First-principles data

* Co4Ir2MoTa (space group Cmmm, No. 65): r2SCAN meta-GGA DOS near E_F (about ±0.2 eV) 0.449 states/eV per atom, degree of spin polarisation around E_F -36.04 %, largest atomic spin magnetic moment 0.795 μB
* MoZr2Hg (space group P4/mmm, No. 123), in the MgZr2Mo lattice: r2SCAN meta-GGA DOS near E_F (about ±0.2 eV) 0.779 states/eV per atom, Fermi-surface average of v_F 3.799 10⁵ m/s
* PtFeMnTi (space group F-43m, No. 216), (001) plane strained biaxially by +2.25%, remaining dimensions unchanged: DFT (PBEsol) DOS near E_F (about ±0.2 eV) 0.455 states/eV per atom, Fermi-surface average of v_F 3.058 10⁵ m/s, degree of spin polarisation around E_F 48.91 %, largest atomic spin magnetic moment 3.357 μB, E_MAE (easy axis > 0) -0.026 meV/atom, magnetocrystalline anisotropy constant K (K > 0 for an easy axis) -0.300 MJ/m³
* CuCoAs (space group P4/nmm, No. 129): HSE06 hybrid DFT DOS near E_F (about ±0.2 eV) 0.228 states/eV per atom, degree of spin polarisation around E_F 19.12 %, largest atomic spin magnetic moment 1.798 μB
* MoHfSnS6 (space group P3m1, No. 156), pressure: 4 GPa: HSE06 hybrid DFT DOS near E_F (about ±0.2 eV) 0.139 states/eV per atom
* Mg5Ti3 (space group Pmmm, No. 47): DFT (PBEsol) DOS near E_F (about ±0.2 eV) 0.985 states/eV per atom, degree of spin polarisation around E_F -2.98 %, largest atomic spin magnetic moment 0.575 μB
* GaRhV6 (space group Pm-3, No. 200), biaxially strained by -0.75% in the (110) plane: DFT (PBEsol) DOS near E_F (about ±0.2 eV) 1.096 states/eV per atom, elastic strain energy 1.722 meV/atom, mean in-plane stress σ_∥ (positive = tensile) -2.712 GPa
* Fe4PtCo2 (space group I4mm, No. 107): r2SCAN meta-GGA DOS near E_F (about ±0.2 eV) 0.557 states/eV per atom, degree of spin polarisation around E_F -54.47 %, largest atomic spin magnetic moment 3.189 μB
* IrSr6O (space group P-31m, No. 162), in the Ba6IrO lattice: HSE06 hybrid DFT (remark: doubtful: the average over energy may be far from the value at the Fermi level itself, and can even change the other way) DOS near E_F (about ±0.2 eV) 0.615 states/eV per atom
* SnPd3 (space group P6_3/mmc, No. 194): TM DOS near E_F (about ±0.2 eV) 0.348 states/eV per atom
* Au3Ti4 (space group I4/mmm, No. 139): WC DOS near E_F (about ±0.2 eV) 0.787 states/eV per atom
* SnRuLa3 (space group Pm-3m, No. 221): r2SCAN meta-GGA DOS near E_F (about ±0.2 eV) 0.508 states/eV per atom, G_H 28.24 GPa, Young's modulus (Voigt–Reuss–Hill average) 72.64 GPa, stiffness matrix element C11 97.70 GPa, stiffness matrix element C12 36.10 GPa, stiffness matrix element C44 26.65 GPa